At the DFT (r2SCAN) level, the Al_Si-O_i complex in 4H-SiC (4H polytype, charge +1, Cs symmetry, atom: the defect's Al, with 1 O and 3 C as neighbours) shows an on-site force constant (stiffest axis, with all other atoms held) of 24.2 eV/Å², an on-site force constant (middle axis, with all other atoms held) of 20.2 eV/Å² and an on-site force constant (softest axis, with all other atoms held) of 13.5 eV/Å².

According to DFT (r2SCAN), the B_Ga-Ca_Ga complex in GaN (charge 0, Cs symmetry, atom: the defect's B, with 3 N as neighbours) has an on-site force constant (stiffest axis, with all other atoms held) of 36.0 eV/Å², an on-site force constant (middle axis, with all other atoms held) of 25.7 eV/Å² and an on-site force constant (softest axis, with all other atoms held) of 16.1 eV/Å².

At the DFT (r2SCAN) level, the C_O-W_Hf complex in ZrHfO4 (Pc) (polar orthorhombic phase, Hf and Zr in alternate (001) planes, charge -2, at a 4-fold site of O, C1 symmetry, atom: the defect's C, with 1 W, 2 Zr, 1 Hf and 4 O as neighbours) shows an on-site force constant (stiffest axis, with all other atoms held) of 35.5 eV/Å², an on-site force constant (middle axis, with all other atoms held) of 17.4 eV/Å² and an on-site force constant (softest axis, with all other atoms held) of 14.2 eV/Å².